DFT results

According to r2SCAN meta-GGA, Y2Cu4GaGe3 [P-4m2] has a unscreened plasma energy of free electrons of 4.99 eV, a least unscreened plasma energy over polarisations of 4.29 eV, a lowest plasmon of 15.27 eV, a sunlight absorbed by an opaque piece of 42 %, a daylight through a 10 nm film of 26 % and a width of hyperbolic range of 0.00 eV.